Calculated properties

compound; symmetry; system; method; remark; defect formation enthalpy ΔHf [eV]
triclinic Nb₅S₂; P1̄; neutral vacancy on the Nb sublattice (VNb) (13-fold site), 28-atom simulation cell, Nb-rich chemical potentials; PET-MAD-S 1.6 (machine-learned potential); -; 1.59
trigonal W₂Mo₂S₅Te₃; P3m1; neutral vacancy on the Te sublattice (VTe) (site 3 of 3), 48-atom supercell, referenced to the pure elements; PET-OMat-S (machine-learned potential); doubtful: it includes the strain energy of another functional's geometry; 1.77